DFT results

compound & space group & case & theory & remark & result \\
\hline
Cd7HgTe8 & P3m1 & - & r2SCAN & - & lowest optical phonon at the zone centre (negative if imaginary) 13.68 cm⁻¹; mean lattice thermal conductivity at 300 K 2.084 W/(m K); lattice thermal conductivity across the c axis at 300 K 2.197 W/(m K); lattice thermal conductivity along the c axis at 300 K 1.857 W/(m K); mean lattice thermal conductivity at 300 K with a single isotope of each element 2.101 W/(m K) \\
InB3Sb2As2 & R3m & - & HSE06 & - & theoretical band gap 0.00 eV \\
SrCaGe2Se4 & P2/m & -1.2% biaxial strain in the (001) plane & DD-r2SCANH & - & theoretical smallest direct gap 2.172 eV \\
Li3TaO4 & I-42m & - & AM05 & without LO-TO splitting & highest zone-center phonon frequency 829 cm-1 \\